Calculated properties

NdSb (No. 123) by r2SCAN+rVV10 => minimum neodymium–antimony bond distance d_min 3.36 Å